- 4H-SiC, Si-site W (W_Si), Si(k) site, total magnetization 0 μ_B (q = +2) and 1 μ_B (q = +1): DD-r2SCAN (remark: such values missed their lab check) vertical emission energy if radiative (electron capture at charge +2) 2.03 eV, vertical photoionization energy (electron release from charge +1) 2.71 eV, vertical emission energy if radiative (hole capture at charge +1) 0.79 eV, vertical photoionization energy (hole release from charge +2) 1.47 eV
- CH3O adlayer on the Si-terminated CoSi2(111) surface, surface cell area 1.12 nm²: optB88-vdW//rev-vdW-DF2 (remark: not checked against measurements; lies above a mixture of thinner and denser layers in rev-vdW-DF2) mean formation energy per adsorbate (3.6 per nm², against CH4(g), H2O(g) and H2(g)) 0.08 eV, mean formation energy per adsorbate (5.4 per nm², against CH4(g), H2O(g) and H2(g)) 0.02 eV
- (N_O + F) near the a-SiO2/a-InGaZnO4 interface (model 2), 6.4 Å into the a-InGaZnO4 from interface 1: TASK (remark: one site in one model; one charge is only metastable; the glass itself may hold the carrier; includes a wider rearrangement of the stack; the same calculation in HSE06 missed its lab check) transition level above valence band of amorphous InGaZnO4 (+2/+1) -0.18 eV
- N2* → 2 N* on Ru(0001): r2SCAN+rVV10//rev-vdW-DF2 (remark: not checked against measurements) reaction energy (each species adsorbed separately) -1.90 eV
- gaseous Rh(CO)(PH3), name: carbonyl(phosphine)rhodium: ωB97X-D3(BJ) Rh-C distance 1.909 Å, Rh-P distance 2.311 Å, C-Rh-P angle 178 degrees
- antiferrodistortive SrTiO3, Ti monovacancy (V_Ti), charge -1, spin 1/2, about C1 symmetry, nucleus: O with 1 Ti at 1.76 Å and 4 Sr at 2.58 to 2.71 Å, 3.47 Å from the atom with the most spin: r2SCAN on HSE06 geometries (remark: this charge is never the stable one; the state is in doubt; some of the distortion may be the host's own; in a test radical the isotropic part was over 25% off the all-electron value) isotropic ¹⁷O hyperfine coupling a -6.19 MHz, axial ¹⁷O hyperfine coupling b (A∥ = a + 2b) -2.37 MHz
- clean NiAl(110), reaction RuCp2 → C10H9Ru* + H* (by C-H scission; RuCp2 = bis(cyclopentadienyl)ruthenium), 0.92 nm² supercell: optB88-vdW//r2SCAN+rVV10 (remark: r2SCAN+rVV10 missed its lab check on barriers) activation barrier (from the adsorbed state) 1.03 eV, transition-state energy (relative to the separated reactants) 0.31 eV
- amorphous In-Zn oxide (In:Zn = 5:1), O atom (bonded to 2 In and 1 Zn; 2.75 Å from the defect) at an O vacancy holding two H (charge 0; as two H on metals; the missing O was bonded to 4 In and 1 Zn; nearest metals Zn at 1.7 Å, In at 2.4 Å, In at 2.6 Å, In at 2.7 Å and In at 2.7 Å): LAK on r2SCAN geometries (remark: such values missed their lab check; a learned potential made the glass) quadrupole coupling C_Q of ¹⁷O 4.68 MHz
- a-InGaZnO (In:Ga:Zn = 5:1:6), In atom (neighbours O at 2.11, 2.13, 2.15 and 2.25 Å; H at 1.85 Å; nearest metal Ga at 3.20 Å; 1.65 Å from the defect) at an O vacancy holding one H (charge -1; as H on metal; the missing O was bonded to 4 In; nearest metals In at 1.7 Å, In at 2.2 Å, In at 2.3 Å, In at 2.6 Å and In at 3.7 Å): HSE06 on r2SCAN geometries (remark: such values missed their lab check, which had only other elements; a learned potential made the glass; it may ionize in a larger cell; metals trap two of the electrons, and in HSE06 such forms are almost never as stable as charge +1) quadrupole coupling C_Q of ¹¹⁵In 361 MHz, field-gradient asymmetry η 0.53
- electron-induced loss of a singly charged hydrogen cation from gas-phase GaH2(NiPr2) leaving neutral GaH(NiPr2) and 2 free electrons: PBE0-D3(BJ)//ωB97X-D3(BJ) (remark: not checked against measurements) thermochemical threshold energy at 0 K 16.95 eV
- bare a-HfO2, reaction Hf(HCOO)* + HCOOH(g) → Hf(HCOO)2* + H* (on O) at a top Hf atom (originally bonded to 5 O), 1.19 nm² surface cell: rev-vdW-DF2//r2SCAN+rVV10 (remark: not checked against measurements; a state may be metastable; one patch of a glass that a learned potential made) reaction energy of the ligand's uptake -1.54 eV
- amorphous Al2O3 surface with an OH density of 7.2 nm⁻², reaction [C5H7O2]* + Mo(NtBu)2(NMe2)2 → NMe2* + [C5H7O2]Mo(NtBu)2(NMe2)* (Mo(NtBu)2(NMe2)2 = bis(tert-butylimido)bis(dimethylamido)molybdenum) at a full inhibitor layer of acetylacetone (enol) (bound by Hacac + OH* → C5H7O2* + H2O; 3.6 per nm²), less one molecule per cell,, 1.11 nm² supercell: ωB97M-V//r2SCAN+rVV10 (remark: not checked against measurements; a lower path may exist; crowded by its periodic images; one patch of a glass that a learned potential made; the slab has a lower form) activation barrier (from the adsorbed state) 2.57 eV